First-principles data

compound	space group	theory	result
C16H15ClN2OS	P-1	r2SCAN+rVV10	volume 10 Å³/atom
Ba₂Co₂ClF₇	P2₁/m	r2SCAN+U	elastic constant (C11) 88.5 GPa; elastic constant (C12) 44.0 GPa; elastic constant (C13) 38.0 GPa; elastic constant (C22) 118 GPa; elastic constant (C23) 50.7 GPa; elastic constant (C33) 112 GPa
Ir₂ZnSi	Cmcm	DFT-r2SCAN	absorption of a small sphere in water (400 to 700 nm) 16 μm²/μm³; absorption of a small sphere in water (700 to 1350 nm) 7.3 μm²/μm³
C7H15BF3N3O3S	P-1	r2SCAN+rVV10	field gradient Vzz (B) 1.71 ×10²¹ V/m²; field gradient's asymmetry (B) 0.10; quadrupole coupling size (B) 1.68 MHz; highest NQR line (B) 0.842 MHz; field gradient Vzz (S) 2.90 ×10²¹ V/m²; field gradient's asymmetry (S) 0.22